DFT results

Q: What does HSE06 give for a La dopant on a Ra site (La_Ra) in Ra₂VNbO₆ (I4/mmm) (1 in 6) (remark: not the ground state)?
A: The net spin moment of the cell is 6.986 μB and the largest spin moment on one atom is 1.854 μB.

Task: estimate the BEEF-vdW result for an Al dopant on a Ni site (Al_Ni) in awaruite (Ni₃Fe) (1 in 24) (remark: doubtful).
Answer: net spin moment of the cell 36.58 μB

Task: estimate the r2SCAN result for HgZn₄S₃Te₂ (Cm).
Answer: mean electron effective mass 0.13 m_e

Task: estimate the r2SCAN result for a neutral vacant In site (Va_In) (site 4 of 5) in In₅PAsSb₃ (Imm2) (30-atom cell).
Answer: mean outward shift of the defect site's first shell of neighbours -0.391 Å and largest shift of a host atom 0.707 Å

Q: What does HSE12 give for Sb substituting for Sn (9-fold site) in Ca3Ni2Sn4 (C2/m) (1 in 16)?
A: The density of states within about 0.4 eV of the Fermi level is 0.339 states/eV per atom.

Q: What does r²SCAN+D3(BJ) give for the (100) surface of Rb4OBr2 (I4/mmm) (13.5 Å film)?
A: The calculated band gap is 0.94 eV.

Q: What does HSE06 give for Ge4S2SeTe (R3m)?
A: The calculated smallest direct gap is 0.911 eV.

Q: What does r2SCAN give for the (1 0 0) surface plane of TaRhCoZn (I-4m2) (6.0 Å film)?
A: The surface energy is 2.62 J/m2.

Q: What does SOGGA give for the (1 1 0) surface plane of NaCdSbS₃ (C2/c) (8.5 Å film)?
A: The surface energy is 0.38 J/m2.

Task: estimate the HISS result for a neutral Ti vacancy (site 2 of 2) in Ti3VC3 (Cmcm) (28-atom cell).
Answer: density of states within about 0.4 eV of the Fermi level 0.381 states/eV per atom

Task: estimate the MACE-MPA-0 (machine-learned potential) result for La₃Pt₂Cu₄ (C2/m).
Answer: lowest optical phonon at the zone centre (negative if imaginary) 44.71 cm⁻¹

Q: What does DD-r²SCANH give for Li₅NbO₅ (C2/c)?
A: The calculated widest gap near the Fermi level is 7.119 eV and the calculated gap between filled and empty levels is 7.119 eV.